DFT results

| Crystal | Space group | System | Method | Result |
|---|---|---|---|---|
| rutile stannic oxide | - | substitutional N impurity at the O site | the study of a defect (r2SCAN, against HSE06's band edges) | defect formation energy E$_{f}$ (E$_{F}$ at midgap, most favorable chemical potentials) 2.72 eV |
| Ag1 Ga5 S8 | F$\bar{4}$3m | substitutional P impurity at the S site | the study of a defect (r2SCAN, against HSE06's band edges) | defect formation energy E$_{f}$ (E$_{F}$ at midgap, most favorable chemical potentials) 1.08 eV |
| ordered Hg$_{0.2}$Cd$_{0.8}$S | R3m | substitutional Li impurity at the Cd site | the study of a defect (r2SCAN, against HSE06's band edges) | defect formation energy E$_{f}$ (E$_{F}$ at midgap, most favorable chemical potentials) 0.43 eV |
| Ir3 Si5 | P2$_{1}$/c | interstitial Li atom | the study of a defect (r2SCAN, against HSE06's band edges) | defect formation energy E$_{f}$ (E$_{F}$ at midgap, most favorable chemical potentials) 0.26 eV; interstitial formation energy at mid-gap (elemental reference) -0.27 eV |
| CaSi2B2O8 | Pnma | interstitial Fe | the study of a defect (r2SCAN, against HSE06's band edges) | defect formation energy E$_{f}$ (E$_{F}$ at midgap, most favorable chemical potentials) 3.58 eV; interstitial formation energy at mid-gap (elemental reference) 3.58 eV |
| ordered Mg$_{0.5}$Hg$_{0.5}$Te | R3m | substitutional Rb impurity at the Mg site | the study of a defect (r2SCAN+rVV10, against HSE06's band edges, with one trapped carrier's self-interaction removed) | defect formation energy E$_{f}$ (E$_{F}$ at midgap, most favorable chemical potentials) 1.60 eV; formation energy of the defect on its preferred site (Fermi level at midgap, most favourable chemical potentials) 1.60 eV |
| Ag1 As1 S1 | Pnma | interstitial Co atom | the study of a defect (r2SCAN, against HSE06's band edges) | defect formation energy E$_{f}$ (E$_{F}$ at midgap, most favorable chemical potentials) 2.47 eV; interstitial formation energy at mid-gap (elemental reference) 1.33 eV |
| ordered Mg$_{0.5}$Zn$_{0.5}$SnAs$_{2}$ | I$\bar{4}$ | substitutional Li impurity at the Zn site | the study of a defect (r2SCAN+rVV10, against HSE06's band edges) | defect formation energy E$_{f}$ (E$_{F}$ at midgap, most favorable chemical potentials) 0.44 eV; formation energy of the defect on its preferred site (Fermi level at midgap, most favourable chemical potentials) 0.44 eV |
| Ca6 O1 Si2 | P2$_{1}$/c | interstitial F atom | the study of a defect (r2SCAN, against HSE06's band edges) | defect formation energy E$_{f}$ (E$_{F}$ at midgap, most favorable chemical potentials) 0.03 eV; interstitial formation energy at mid-gap (elemental reference) -6.34 eV |
| ordered Mg$_{0.75}$Hg$_{0.25}$S | P$\bar{4}$3m | substitutional Sb impurity at the S site | the study of a defect (r2SCAN, against HSE06's band edges) | defect formation energy E$_{f}$ (E$_{F}$ at midgap, most favorable chemical potentials) 3.22 eV |
| hexagonal lanthanum(III) oxide | - | interstitial Br atom | the study of a defect (r2SCAN, against HSE06's band edges) | defect formation energy E$_{f}$ (E$_{F}$ at midgap, most favorable chemical potentials) 4.40 eV; interstitial formation energy at mid-gap (elemental reference) 3.07 eV |
| boron nitride | P6$_{3}$/mmc | substitutional C impurity at the N site | the study of a defect (r2SCAN+rVV10, against HSE06's band edges, with one trapped carrier's self-interaction removed) | defect formation energy E$_{f}$ (E$_{F}$ at midgap, most favorable chemical potentials) 1.51 eV |
| Cu1 Ga1 Te4 Zn2 | I$\bar{4}$2m | Zn-on-Ga antisite | the study of a defect (r2SCAN, against HSE06's band edges) | defect formation energy E$_{f}$ (E$_{F}$ at midgap, most favorable chemical potentials) -0.21 eV |
| ordered ZnSiSb$_{0.5}$As$_{1.5}$ | C2 | substitutional Cu impurity at the Zn site | the study of a defect (r2SCAN, against HSE06's band edges) | defect formation energy E$_{f}$ (E$_{F}$ at midgap, most favorable chemical potentials) 0.44 eV |
| aluminium monosulfide | R3m | interstitial Cu atom | the study of a defect (r2SCAN+rVV10, against HSE06's band edges) | defect formation energy E$_{f}$ (E$_{F}$ at midgap, most favorable chemical potentials) 1.32 eV; interstitial formation energy at mid-gap (elemental reference) 0.73 eV |
| Al14 Ca11 O32 | C2 | substitutional Cu impurity at the Al site | the study of a defect (r2SCAN, against HSE06's band edges) | defect formation energy E$_{f}$ (E$_{F}$ at midgap, most favorable chemical potentials) 2.07 eV |